Simulation summary

## the aqueous cleavage of the Si-O bond of Si(OSiH3)(OH)2-OSiH3 (a cluster model of SiO2) by water (helped by NH4⁺), 3 further explicit waters, etchant at 1 mol/L, associative path
ωB97M-V/C-PCM//B3LYP-D4 results
remark: this method missed its lab check; in ωB97M-V/SMD it lies below a neighboring minimum, so is no barrier from that side
ΔG<sub>TS1</sub> relative to the sum of the isolated reactants (Si–O bond making, T = 25 °C): 66.5 kJ mol⁻¹
Gibbs free energy of TS3 (H transfer) relative to the separated reactants at 25 °C: 90.0 kJ mol⁻¹

## surface reaction CHNC(CH3)NC(ads) + O(ads) → CNC(CH3)NC(ads) + OH(ads) on Rh(111)
r2SCAN+rVV10//rev-vdW-DF2 results
remark: not checked against measurements; the slab's lower magnetic state isn't used
reaction energy at infinite separation of the adsorbed species: -0.10 eV

## Cl⁻ + NF<sub>2</sub>⁺ ion-pair channel of gas-phase NF<sub>2</sub>Cl under electron impact
PBE0-D3(BJ)//ωB97X-D3(BJ) results
remark: not checked against measurements
0 K thermochemical limit for the reaction: 9.60 eV

## bulk solid MgF<sub>2</sub> (P42/mnm), etch reaction MgF2(s) + Hhfac(g) → MgF(hfac)(g) + HF(g)
ωB97M-V//r2SCAN+rVV10 results
remark: only r2SCAN+rVV10 has a lab check's verdict
overall reaction energy, normalised to the number of atoms removed: 3.27 eV

## gas-phase formation of SiH<sub>2</sub>ICH<sub>2</sub>CH<sub>3</sub> and Zn(C<sub>2</sub>H<sub>5</sub>)I from SiH<sub>2</sub>I<sub>2</sub> and Zn(C<sub>2</sub>H<sub>5</sub>)<sub>2</sub> via ligand exchange
ωB97M-V//ωB97X-D3(BJ) results
remark: not checked against measurements
enthalpy of the singlet transition state relative to the separated reactants at 298 K: 62.7 kJ mol⁻¹

## α-cristobalite SiO2(101) with 4.9 single silanols per nm², Cl atom (in ClH2Si; bonded to Si; accepting an H bond from O) of the adsorbed product of the step O-SiMe3* + SiH2Cl2 → O-SiH2Cl* + SiMe3Cl (earlier: SiMe3(NMe2) binds at O-H and loses NMe2 as HNMe2), coverage 0.61 per nm²
HSE06 ΔSCF on r2SCAN+rVV10 geometries results
remark: not checked against measurements; the product may have lower forms
Cl 2p3/2 binding energy shift relative to Cl bonded to Si in gas-phase SiH<sub>2</sub>Cl<sub>2</sub>: -0.49 eV

## gaseous ZnMe⁻, singlet, anion of: methylzinc
ωB97X-D3(BJ) results
ZPVE: 0.883 eV
lowest vibrational frequency in the harmonic approximation: 356 cm-1
highest normal-mode frequency (harmonic): 3049 cm-1

## Al-terminated Al<sub>3</sub>Ta(110) with one Al atom in the surface plane replaced by Mo
r2SCAN+rVV10 on rescaled rev-vdW-DF2 geometries results
remark: the same calculation in rev-vdW-DF2 missed its lab check on pure metals
substitution energy of Mo for Al relative to bulk Mo and bulk Al: 2.28 eV
segregation energy ΔE<sub>seg</sub> referenced to a like site 5.3 Å beneath the surface (negative values favour this site): 0.48 eV

## Si (Fd-3m), ordered alloy with Al on 1 of 16 Si sites, F-43m Si<sub>15</sub>Al cell, zero net charge, [111] tensile loading, transverse and shear stresses relaxed
r2SCAN results
bond length d of the most stretched Si–Si pair at a tensile strain of 12.5%: 2.625 angstrom
bond length d of the most stretched Si–Si pair at a tensile strain of 15%: 2.704 angstrom
bond length d of the most stretched Si–Si pair at a tensile strain of 17.5%: 2.802 angstrom
bond length d of the most stretched Si–Si pair at a tensile strain of 18.8%: 2.858 angstrom
bond length d of the most stretched Si–Si pair at a tensile strain of 20%: 2.927 angstrom
bond length d of the most stretched Si–Si pair at a tensile strain of 21.2%: 2.967 angstrom

## aqueous conversion of [Co(C4H13N3)(H2O)3]²⁺ (octahedral, quartet, ligand bound by 3 amine N) to [Co(C4H13N3)(H2O)2]²⁺ (trigonal bipyramidal, quartet, ligand bound by 3 amine N), balanced by liquid water; ligand, in any protonation state: diethylenetriamine
ωB97M-V/SMD//B3LYP-D4 with no outer waters results
remark: not checked against measurements
ΔG° at 25 °C: 5.4 kJ mol⁻¹

## zinc-blende GaSb (F-43m), interstitial C
HSE06 results
remark: an unsure finite-size correction; a lower state may be missing; spin-orbit coupling matters here, and is left out; this method missed its lab check
(+/0) donor level above the valence band: 0.13 eV
donor ionization energy (+/0): 0.74 eV

## chlorine-passivated silicon (001) surface with 2×1 periodicity, neutral As atom on Si's site, surface cell area 2.36 nm²
r2SCAN+rVV10 results
remark: this method missed its lab check
layer-9-to-top-layer segregation energy, negative values favour segregation: 0.81 eV
ΔE<sub>seg</sub> (L9 → L2), <0 favourable: -0.08 eV
segregation energy from the ninth to the third atomic layer (between the dimer rows), negative if favourable: 0.10 eV
energy of the atom in the third layer under a dimer row relative to the ninth layer: -0.07 eV
layer-9-to-layer-4 segregation energy, inter-row position, negative values favour segregation: 0.04 eV
E<sub>seg</sub>, 9th → 4th layer, under a dimer row (negative if favorable): -0.04 eV

## gas-phase dissociation GaMeI⁻ → GaI⁻ + CH3
ωB97M-V//ωB97X-D3(BJ) results
remark: not checked against measurements
reaction energy for dissociation at 0 K: 2.56 eV

## Al (Fm-3m), (111)[11-2] shear with a fixed superimposed hydrostatic pressure of 4 GPa, other stresses relaxed to their hydrostatic values, stress and strain in excess of the hydrostatic preload
r2SCAN results
minimum eigenvalue of the acoustic tensor at 10.5% shear strain: 17.6 GPa
minimum eigenvalue of the acoustic tensor at 14% shear strain: 9.8 GPa

## the aqueous half-reaction [Cu(C3H2O4)(H2O)3] + e⁻ ⇌ [Cu(C3H2O4)(H2O)2]⁻ + H2O, ligand, in any protonation state: malonate
PBE0-D3(BJ)/SMD//B3LYP-D4 with no outer waters and a literature proton hydration energy results
remark: the same calculation in ωB97M-V/SMD missed its lab check; the method's mean absolute error on like measurements is 0.38 V
standard electrode potential vs SHE: -0.16 V

## cleavage of chlorine from surface-bound SiClF<sub>2</sub>, with SiF<sub>2</sub> and Cl both staying adsorbed, on Mo<sub>5</sub>Si<sub>3</sub>(110) terminated by silicon
rev-vdW-DF2 results
remark: this method missed its lab check
transition-state energy relative to the adsorbed reactant: 0.31 eV

## 2H-MoSe<sub>2</sub>, Hf incorporated on the Mo sublattice
r2SCAN+rVV10 with HSE06 band edges results
remark: spin-orbit coupling matters here, and is left out; less sure for a partly filled d or f shell
(-/2-) double acceptor level above the valence band: 0.72 eV
(-/2-) double acceptor level below the conduction band: 0.67 eV

## reaction CH2OH* → CH2* + OH* on Si/Ti-terminated C54-TiSi2(131) (axes a < b < c)
harmonic transition-state theory on RPBE//rev-vdW-DF2 results
log10 of the forward rate constant in s⁻¹ at 200 °C: 9.2
log10 of the forward rate constant in s⁻¹ at 300 °C: 9.8
log10 of the forward rate constant in s⁻¹ at 400 °C: 10.3
log10 k<sub>b</sub> (s⁻¹ per site, unit coverages) at 300 °C: -5.6

## Si<sub>3</sub>N<sub>4</sub>, recoiling N atom, β-Si<sub>3</sub>N<sub>4</sub>, 182-atom supercell, T = 0 K, single 20.6 eV recoil event, site not on a 3-fold axis, coordinated by 3 Si, initial velocity along [-0.17 0.03 0.14 1], 56° from the vector to a bonded atom, Si lying 1.0 Å along and 1.4 Å off the recoil line
r2SCAN molecular dynamics results
excess potential energy over the defect-free crystal at t = 2.67 fs: 2.09 eV
excess potential energy over the defect-free crystal at t = 4.02 fs: 3.84 eV
excess potential energy over the defect-free crystal at t = 5.41 fs: 5.42 eV
excess potential energy over the defect-free crystal at t = 7.64 fs: 7.30 eV
excess potential energy over the defect-free crystal at t = 11.77 fs: 10.08 eV
excess potential energy over the defect-free crystal at t = 17.56 fs: 11.05 eV

## OH adlayer on Si-terminated CoSi<sub>2</sub>(111), 1.12 nm² surface supercell
optB88-vdW//rev-vdW-DF2 results
remark: not checked against measurements; the surface itself rearranges; may be far too high, as forms that rebuild the surface were set aside
average formation energy per adsorbate with respect to H<sub>2</sub>O and H<sub>2</sub> gases, 17.9 adsorbates/nm²: -0.84 eV

## wurtzite-type Al<sub>0.67</sub>Sc<sub>0.33</sub>N with gallium substituted on 8.33% of the cation sites, (0001) epitaxial film, biaxial strain of -3%, alloy modelled by one Al<sub>28</sub>Sc<sub>16</sub>Ga<sub>4</sub>N<sub>48</sub> SQS, spatially uniform P reversal passing through hexagonal BN-like layers
PBEsol results
half of the polarisation reversal 2P_s along the c-axis: 129.0 μC cm⁻²

## amorphous indium gallium oxide with an atomic In:Ga ratio of 1:1, O atom (bonded to 3 In at 2.01 to 2.21 Å), pristine structure from quench run 4
r2SCAN results
remark: such values missed their lab check; a learned potential made the glass
nuclear quadrupole coupling constant C_Q of ¹⁷O: 5.81 MHz
asymmetry parameter of the nuclear quadrupole interaction: 0.68

## gas-phase oxidative addition Ru(chd)(CO)2 + NH3 → RuH(NH2)(chd)(CO)2, chd: 1,3-cyclohexadiene
transition-state theory with Eckart tunneling on PBE0-D3(BJ)//ωB97X-D3(BJ) results
remark: the same calculation in ωB97M-V missed its lab check on rates; part of the path wasn't followed, so the barrier may be higher; may be far slower at low pressure
log10 k<sub>HPL</sub> at 100 °C (k in cm³/molecule/s): -27.6
log10 k<sub>HPL</sub> at 200 °C (k in cm³/molecule/s): -24.7
log10 k<sub>HPL</sub> at 300 °C (k in cm³/molecule/s): -22.7
log10 k<sub>HPL</sub> at 400 °C (k in cm³/molecule/s): -21.3

## F⁻ + SF<sub>2</sub>⁺ ion-pair channel of gas-phase SF<sub>3</sub> under electron impact
ωB97M-V//ωB97X-D3(BJ) results
remark: not checked against measurements
0 K thermochemical limit for the reaction: 9.10 eV

## amorphous phase of In-Ga-Zn-O with 2:1:1 cation stoichiometry, O atom (bonded to 3 In; 3.98 Å from the defect) at an O vacancy holding one H (charge +1; as H on metal; the missing O was bonded to 1 In, 1 Ga and 1 Zn; nearest metals Ga at 1.7 Å, Zn at 2.1 Å, In at 2.1 Å, In at 3.6 Å and In at 3.8 Å)
r2SCAN results
remark: such values missed their lab check; a learned potential made the glass
nuclear quadrupole coupling constant C_Q of ¹⁷O: 5.70 MHz
asymmetry parameter of the nuclear quadrupole interaction: 0.09

## H<sub>2</sub>* + Cl* → HCl* + H* on an Si-terminated TaSi<sub>2</sub>(10-12) slab
r2SCAN+rVV10//rev-vdW-DF2 results
remark: not checked against measurements
reaction energy at infinite separation of the adsorbed species: 0.80 eV

## free-standing (010) slab of nonpolar orthorhombic (Pbcn) ZrO<sub>2</sub> with 2 cation layers, indexing cell: 5.0 × 5.6 × 5.2 Å, adsorbates: none
HSE06 on r2SCAN+rVV10 geometries results
remark: not checked against measurements; the Pbcn crystal isn't quite a minimum; the film left that phase as it relaxed, and what it became depends on the search
surface excess energy per unit area relative to the parent crystal, averaged over both sides: 1.131 J m⁻²
relative energy ΔE referenced to monoclinic P21/c bulk: 1032.1 meV per cation
magnitude of the vacuum-level step across the film: 0.00 eV

## HfSe<sub>2</sub> monolayer on a polar CuInP<sub>2</sub>Se<sub>6</sub> monolayer, √3×√3/1×1 supercell, twist angle 30°, polar layer strained to match, its polarization pointing away from HfSe<sub>2</sub>, which is on its Cu-free side
rev-vdW-DF2 with spin-orbit coupling results
remark: not checked against measurements
valence band maximum relative to the vacuum above (at Γ in the supercell's folded zone): -5.492 eV
VBM weight on layer 1 from the bottom: 0.00 %
VBM weight on layer 2 from the bottom: 100 %
conduction band minimum relative to the vacuum above (at M in the supercell's folded zone): -5.188 eV
fraction of the CBM probability density in layer 1 from the bottom: 3 %
fraction of the CBM probability density in layer 2 from the bottom: 97 %

## perovskite BaTiO<sub>3</sub> with 1 Ca substituting for Ti and 1 O vacancy per 8 formula units, stress-free P1 structure, lowest-energy arrangement identified
r2SCAN+rVV10 results
remark: not checked against measurements; a lower form of the perovskite cell exists; functionals give different space groups
O contribution to the valence band maximum: 0.98
Ti contribution to the conduction band minimum: 0.92
O contribution to the conduction band minimum: 0.06

## 4H-SiC (P6<sub>3</sub>mc), K incorporated on the Si sublattice, lattice site of multiplicity 2 and Wyckoff letter a, bonded to 4 C, bond lengths averaging 1.88 Å
HSE06 results
closest potassium–carbon distance, charge state +1: 2.34 angstrom
off-centre displacement of the K atom at charge +1: 0.01 angstrom
closest potassium–carbon distance, charge state 0: 2.33 angstrom
off-centre displacement of the K atom at charge 0: 0.03 angstrom
closest potassium–carbon distance, charge state -1: 2.30 angstrom
off-centre displacement of the K atom at charge -1: 0.19 angstrom

## near-interfacial O_i defect in an a-HfO<sub>2</sub>/a-In<sub>3</sub>GaZn<sub>2</sub>O<sub>8</sub> stack, 5.8 Å into the amorphous In3GaZn2O8 from interface 2, bonded to 1 O at charge +2, bonded to 1 Ga + 2 In + 1 Zn at charge -2
TASK results
remark: one site in one model; shallow levels aren't counted; includes a wider rearrangement of the stack; the defect moves or rebonds away from this site
stable charge state at the VBM of amorphous In<sub>3</sub>GaZn<sub>2</sub>O<sub>8</sub>: 2 e
stable charge state with the Fermi level at the conduction band minimum of a-In<sub>3</sub>GaZn<sub>2</sub>O<sub>8</sub>: -2 e

## the gas-phase dissociative ionization e⁻ + acnac → CH3CCHC(O)CH3 + NMe⁺ (rearranged) + 2 e⁻, parent molecule: the neutral radical of the 4-methylamino-3-penten-2-onato ligand
r2SCAN-D4//ωB97X-D3(BJ) results
remark: not checked against measurements
0 K thermochemical limit for the reaction: 11.50 eV